HSE gives Ta6C5 [C2/m] (remark: doubtful: it includes the strain energy of another functional's geometry) an E_form of -0.79 eV per atom.